Sn3HgSe4 [R-3m] by MACE-MPA-0 (machine-learned potential) (remark: without LO-TO splitting) → highest zone-center phonon 143 cm-1